{"compound": "trigonal silver fulminate (AgNCO)", "system": "P = 12 GPa", "method": "r2SCAN", "lowest Γ-point phonon frequency excluding acoustic modes (imaginary reported as negative) [cm⁻¹]": -39.37, "average high-frequency dielectric constant": 4.467, "n_avg (long-wavelength limit, mean over directions)": 2.114, "birefringence Δn (n_e − n_o)": 0.551}